O dangling bond (backed by one Si) with added H near the interface of SiO2 on Si(001) under 1.5% biaxial tension, distance from interface 1 into the amorphous SiO$_{2}$: 5.4 Å by DFT-r2SCAN (remark: one site in one model; a lower structure may be missing; the same calculation in HSE06 missed its lab check) → dissociation energy to release a free H atom with the Fermi level at the VBM of Si (positive if bound) 4.86 eV, energy required to remove H as a free atom with E$_{F}$ at the center of the Si bandgap 4.61 eV, binding energy relative to an isolated H atom with the Fermi level at the Si conduction band minimum (positive = bound) 4.35 eV